DFT results

crystal  theory  Al-Cl bond length within the adsorbate [Å]
Al(CH3CH(CH3)O)Cl adsorbed on Al-terminated γ-TiAl(110)  rev-vdW-DF2  2.16